Task: estimate the optB88-vdW//rev-vdW-DF2 result for SiOC(CH₃)(CHC(CH₃)(O))(a) fragmentation to acac(a) + Si(a) on (110)-oriented molybdenum (acac: acetylacetonate) (remark: the same calculation in rev-vdW-DF2 missed its lab check; the saddle has no imaginary mode on a rigid slab; the top lies below the separated reactants or products).
Answer: activation barrier from the adsorbed reactant -0.14 eV

Task: estimate the r2SCAN+rVV10//rev-vdW-DF2 result for the reaction Rh(cod)(Cp)* → Rh(cod)* + (Cp)* on Rh(111) (cod: 1,5-cyclooctadiene) (remark: the same calculation in rev-vdW-DF2 missed its lab check; the path may rise further; only an estimate, as no saddle converged; the slab's lower magnetic state isn't used).
Answer: activation barrier from the adsorbed reactant 0.50 eV and energy of the transition state relative to the gas-phase reactant -1.43 eV

Task: estimate the optB88-vdW//rev-vdW-DF2 result for the elementary step Mo(NH₂)F₂* → Mo(HF)(NH)F* on β-Mo₂N(001) with Mo/N termination (remark: the same calculation in rev-vdW-DF2 missed its lab check).
Answer: activation barrier from the adsorbed reactant 1.54 eV

Q: What does r2SCAN+rVV10//rev-vdW-DF2 give for the dissociation of adsorbed AlClI₃ into adsorbed AlI₃ and Cl on the Al/Rh-terminated RhAl(110) surface (remark: the same calculation in rev-vdW-DF2 missed its lab check; only an estimate, as no saddle converged; further bonds break past the saddle)?
A: The activation barrier from the adsorbed reactant is 0.61 eV.

Task: estimate the r2SCAN+rVV10//rev-vdW-DF2 result for the reaction CH2CCH* → CH2C* + CH* on Ni/Si-terminated NiSi(010) (axes b < a < c) (remark: the same calculation in rev-vdW-DF2 missed its lab check).
Answer: activation barrier from the adsorbed reactant 1.89 eV

Task: estimate the rev-vdW-DF2 result for the decomposition of adsorbed AlCl₃ to adsorbed AlCl₂ and adsorbed Cl on aluminum-terminated θ-CuAl₂(001) with 21.9 preadsorbed copper atoms per square nanometer (slab cell with a surface area of 1.46 nm²) (remark: this method missed its lab check on clean surfaces' barriers; the surface itself rearranges; the layer rearranges into a lower form than its reference; an adsorbed state may be short-lived; the layer has a lower arrangement that the search missed; the barrier may be too high, as the path starts above the reactants' lowest state; the saddle has no imaginary mode on a rigid slab; counts from the reactant's rearranged layer; the top may be too high, as its layer is in a higher form than the reactant's; the layer is metastable; the saddle is mainly another motion than the bond's breaking).
Answer: activation barrier from the adsorbed reactant 0.79 eV

Task: estimate the RPBE//rev-vdW-DF2 result for decomposition of adsorbed CH₃N(C)CH₂CN(CH)CH₃ to adsorbed CH₃N(C)CH₂C and adsorbed CH₃NCH on the Ni(111) surface.
Answer: activation barrier from the adsorbed reactant 0.53 eV

Task: estimate the optB88-vdW//rev-vdW-DF2 result for the reaction Ru(cymene)(chd)* → Ru(cyclo[CH2CHCHCHCHCH])(cymene)* + H* on Ru(0001) precovered with 10.1 H per nm² (1.59 nm² cell, chd: 1,3-cyclohexadiene, cymene: p-cymene) (remark: the same calculation in rev-vdW-DF2 missed its lab check on clean surfaces' barriers; the search may have missed a lower arrangement of the layer).
Answer: activation barrier from the adsorbed reactant 0.62 eV and energy of the transition state less that on the clean surface, both relative to the gas 0.23 eV

Task: estimate the rev-vdW-DF2 result for CHC* -> CH* + C* at the Si-terminated tetragonal MoSi₂ (112) surface (remark: this method missed its lab check; a much lower path may exist).
Answer: activation barrier from the adsorbed reactant 2.09 eV

Q: What does r2SCAN+rVV10//rev-vdW-DF2 give for F atom transfer from adsorbed AlCl₃F to the Al-terminated Al₃Ta(110) surface, leaving AlCl₃* (remark: the same calculation in rev-vdW-DF2 missed its lab check)?
A: The activation barrier from the adsorbed reactant is 0.40 eV.

Q: What does RPBE//rev-vdW-DF2 give for the reaction CH3O* → HCHO* + H* on Ni-terminated δ-Ni2Si(100) (axes b < a < c)?
A: The activation barrier from the adsorbed reactant is 1.06 eV.

Q: What does r2SCAN+rVV10//rev-vdW-DF2 give for the reaction CH3C* → CH3* + C* on Ir(211) (remark: the same calculation in rev-vdW-DF2 missed its lab check)?
A: The activation barrier from the adsorbed reactant is 1.51 eV.

Task: estimate the rev-vdW-DF2 result for the surface reaction Al(N(CH₃)₂)2(ads) → Al(N(CH₃)₂)(ads) + N(CH₃)₂(ads) on IrAl(110) with Al/Ir termination (remark: this method missed its lab check).
Answer: activation barrier from the adsorbed reactant 0.99 eV

Q: What does rev-vdW-DF2 give for the dissociation of adsorbed Ti(NH₃)I₂ into adsorbed Ti(NH₂)I₂ and H on the N/Ti-terminated TiN(100) surface (remark: this method missed its lab check)?
A: The activation barrier from the adsorbed reactant is 0.52 eV.

Task: estimate the RPBE//rev-vdW-DF2 result for the dissociation of adsorbed Hf(NH₂)Br into adsorbed Hf(NH)Br and H on the Hf/N-terminated HfN(100) surface (remark: the program warned about an electronic state; the barrier may be too low, as DFT didn't follow the whole path).
Answer: activation barrier from the adsorbed reactant 0.83 eV

Q: What does r2SCAN+rVV10//rev-vdW-DF2 give for cyclo[CH₂CH₂CH₂CH₂CH₂CH₂CH₂CH]_ads → cyclo[CH₂CH₂CH₂CH₂CH₂CH₂CHCH]_ads + H_ads at the copper (111) surface (remark: the same calculation in rev-vdW-DF2 missed its lab check)?
A: The activation barrier from the adsorbed reactant is 0.51 eV.